{"formula": "MgAg3Ga3", "case": "(10-11) film, about 13 Å thick (on the ordered crystal's own axes)", "xc": "SOGGA", "computed energy band gap [eV]": 0.00}
{"formula": "Sc2PdCu2", "sg": "P4/mbm", "case": "(101) surface, 12.3 Å slab", "xc": "HSE06 hybrid DFT", "computed energy band gap [eV]": 0.00}